1. Cp–SiCl2 bond scission in adsorbed cyclo[CH(SiCl2)CHCHCHCH] on Ni-terminated δ-Ni2Si(100) (both fragments adsorbed, axes b < a < c): rev-vdW-DF2 Si-C distance in the transition state (breaking bond) 3.20 Å, magnitude of the transition state's imaginary frequency (rigid slab) 65 cm-1, net Bader charge on the adsorbate in the transition state -0.19 e, zero-point correction to the forward barrier -0.05 eV
2. the reaction SiF(CH3)3* → SiF(CH3)2* + CH3* on Mo(110): rev-vdW-DF2 (remark: a lower path, on which other bonds change too, may exist) Si-C distance in the transition state (breaking bond) 2.51 Å, magnitude of the transition state's imaginary frequency (rigid slab) 341 cm-1, net Bader charge on the adsorbate in the transition state -0.20 e, zero-point correction to the forward barrier -0.15 eV
3. reaction cyclo[CH(Si)CHCHCHCH]* → (Cp)* + Si* on Si-terminated hexagonal MoSi2(10-11): rev-vdW-DF2 Si-C distance in the transition state (breaking bond) 2.42 Å, magnitude of the transition state's imaginary frequency (rigid slab) 116 cm-1, net Bader charge on the adsorbate in the transition state -0.18 e, zero-point correction to the forward barrier -0.03 eV
4. splitting of SiH(CH3)3* into co-products SiH(CH3)2* and CH3* on the (111) face of iridium: rev-vdW-DF2 (remark: it probably has a faster way to split) Si-C distance in the transition state (breaking bond) 2.82 Å, magnitude of the transition state's imaginary frequency (rigid slab) 82 cm-1, net Bader charge on the adsorbate in the transition state 0.25 e, zero-point correction to the forward barrier -0.04 eV
5. surface step cyclo[CH(SiI2)CHCHCHCH]* → (Cp)* + SiI2* on the Ru/Si-terminated CsCl-type RuSi(110) surface: rev-vdW-DF2 Si-C distance in the transition state (breaking bond) 2.83 Å, magnitude of the transition state's imaginary frequency (rigid slab) 89 cm-1, net Bader charge on the adsorbate in the transition state -0.07 e, zero-point correction to the forward barrier -0.05 eV
6. splitting of Si(CH3)2(OH)* into co-products Si(CH3)(OH)* and CH3* on the (110) face of tungsten: rev-vdW-DF2 Si-C distance in the transition state (breaking bond) 2.32 Å, magnitude of the transition state's imaginary frequency (rigid slab) 264 cm-1, net Bader charge on the adsorbate in the transition state -0.44 e, zero-point correction to the forward barrier -0.04 eV
7. elementary step cyclo[CH(SiCl3)CHCHCHCH]* → C5H5* + SiCl3* on C49-TiSi2(021) (Si termination, cell axes a < c < b): rev-vdW-DF2 (remark: a much lower path may exist; DFT didn't follow the whole path) Si-C distance in the transition state (breaking bond) 2.38 Å, magnitude of the transition state's imaginary frequency (rigid slab) 157 cm-1, net Bader charge on the adsorbate in the transition state -1.16 e, zero-point correction to the forward barrier -0.10 eV